Computed values

low-density amorphous structure of InGaZnO4 at 5.53 grams per cubic centimetre, In atom (bonded to 5 O at 2.07 to 2.27 Å), defect-free, melt-quenched sample 8
functional: LAK on r2SCAN geometries
remark: such values missed their lab check, which had only other elements; a learned potential made the glass
C_Q(¹¹⁵In): 166 MHz